First-principles data

Mg4RuRhIrAu in P2/m was studied in mBEEF (remark: doubtful: it includes the strain energy of another functional's geometry), where its energy of mixing from Mg4Rh2IrAu and Mg4Ru2IrAu in the R-3m structure equals 3.029 meV/atom.
Mg8Ru3RhIr2Au2 in Pm was studied in optB88-vdW (remark: doubtful: it includes the strain energy of another functional's geometry), where its energy of mixing from Mg4Rh2IrAu and Mg4Ru2IrAu in the R-3m structure equals -0.031 meV/atom.